First-principles data

DFT-r2SCAN run on IrPtNiSi3 (iridium platinum nickel silicide) in R3m finished: wavenumber of the lowest-lying optical phonon at the Brillouin zone centre (negative if imaginary) = 72.24 cm⁻¹
DFT-r2SCAN run on TaVSn in Imma finished: wavenumber of the lowest-lying optical phonon at the Brillouin zone centre (negative if imaginary) = 50.67 cm⁻¹